First-principles data

Q: What does PBEsol on r²SCAN geometries give for Mn on Os's site in OsAl (space group Pm-3m) (rich limits set by the pure elements or spontaneous vacancies, ignoring other compounds) (remark: not checked against measurements)?
A: The dissolution energy of Mn from bulk Mn (Os-rich) is 0.16 eV and the dissolution energy of Mn from bulk Mn (Al-rich) is -0.55 eV.

Q: What does harmonic transition-state theory on optB88-vdW//rev-vdW-DF2 give for HCHO* → HCO* + H* on Ru(0001) with 1.3 hfac ligands per nm² preadsorbed (1.59 nm² cell, hfac: hexafluoroacetylacetonate) (remark: the same calculation in rev-vdW-DF2 missed its lab check on clean surfaces' barriers; any barrier to entering the layer is left out)?
A: The common logarithm of the reaction probability per surface collision from the gas phase at 300 °C, layer blocking not included is 0.0.